{"formula": "LaIn₃(110) slab", "sg": "#221", "xc": "DFT-r2SCAN", "work function [eV]": 3.73}
{"formula": "TiRu₂Zn₂(001) slab", "sg": "#139", "xc": "DFT-r2SCAN", "work function [eV]": 4.05}
{"formula": "Ti₂TaB₄(110) slab", "sg": "#44", "xc": "DFT-r2SCAN", "work function [eV]": 4.25}
{"formula": "Ti3Pt", "sg": "Pm-3n", "case": "(321) surface", "xc": "DFT-r2SCAN", "work function [eV]": 3.60}
{"formula": "ordered Ta₀.₅Nb₀.₅(201) slab", "sg": "#131", "xc": "DFT-r2SCAN", "work function [eV]": 3.95}
{"formula": "ZrRh₂Bi(112) slab", "sg": "#139", "xc": "DFT-PBEsol", "work function [eV]": 4.10}
{"formula": "IrCuGa₂(221) slab", "sg": "#67", "xc": "DFT-r2SCAN", "work function [eV]": 4.49}
{"formula": "Ti2AuB", "sg": "Cmcm", "case": "(010) surface", "xc": "DFT-r2SCAN", "work function [eV]": 4.85}
{"formula": "Sr₆In₂NF(101) slab", "sg": "#139", "xc": "DFT-r2SCAN", "work function [eV]": 2.98}
{"formula": "CuMgZnTe₃(001) slab", "sg": "#12", "xc": "r²SCAN+rVV10", "work function [eV]": 5.24}
{"formula": "YSn₄Te₂(0001) slab", "sg": "#164", "xc": "DFT-r2SCAN", "work function [eV]": 5.95}
{"formula": "Cu3Au-type PtCu₃(111) slab", "xc": "DFT-r2SCAN", "work function [eV]": 4.98}
{"formula": "VMo₇(312) slab", "sg": "#123", "xc": "DFT-r2SCAN", "work function [eV]": 3.99}
{"formula": "Tm2InSi2", "sg": "P4/mbm", "case": "(100) surface", "xc": "DFT-r2SCAN", "work function [eV]": 3.97}
{"formula": "Nb₅WOs₂(101̄1) slab", "sg": "#152", "xc": "DFT-r2SCAN", "work function [eV]": 4.09}
{"formula": "KCu9", "sg": "P-3", "case": "(0001) surface", "xc": "r²SCAN+rVV10", "work function [eV]": 2.68}
{"formula": "TiPt₈(301) slab", "sg": "#139", "xc": "DFT-r2SCAN", "work function [eV]": 5.41}
{"formula": "MgMo₆Se₈(102̄) slab", "sg": "#2", "xc": "DFT-r2SCAN", "work function [eV]": 5.30}
{"formula": "BaLaZr₃Os₂SnS(001) slab", "sg": "#129", "xc": "DFT-r2SCAN", "work function [eV]": 1.36}
{"formula": "MgTaOsIr(110) slab", "sg": "#216", "xc": "DFT-r2SCAN", "work function [eV]": 4.53}
{"formula": "Nb2N3", "sg": "Pnma", "case": "(101) surface", "xc": "DFT-r2SCAN", "work function [eV]": 5.13}
{"formula": "BaB₆ (barium hexaboride)", "sg": "#221", "case": "(111)-oriented surface", "xc": "r²SCAN+rVV10", "work function [eV]": 3.90, "experiment": "BaB6 (Pm-3m): work function = 3.5 eV (thermionic emission)"}
{"formula": "Ta₂WN₅(203̄) slab", "sg": "#12", "xc": "DFT-r2SCAN", "work function [eV]": 4.23}
{"formula": "KGd₂H₂S₂(011̄5) slab", "sg": "#166", "xc": "DFT-r2SCAN", "work function [eV]": 2.73}